am-HfO2 with a surface OH concentration of 6.7 per nm², surface O atom (bonded to 2 H and Hf; donating an H bond to O; 1.1 Å below the adsorbate-free surface's top heavy atom) beside intact adsorbed NbCl5, surface concentration Γ = 0.84 nm⁻²; r2SCAN ΔSCF on r2SCAN+rVV10 geometries (remark: its lab check passed, but had no case like this; one small patch, and a learned potential made the glass; a bond of the surface opens); binding energy Eb of the oxygen 1s level with respect to the vacuum level of the surface without adsorbates (calibrated to one measured line) 538.20 eV; ΔEB(O 1s) relative to the substrate line 3.86 eV; initial-state contribution to the O 1s core-level shift relative to the substrate peak 2.20 eV; relaxation contribution to the O 1s chemical shift with respect to the substrate peak 1.66 eV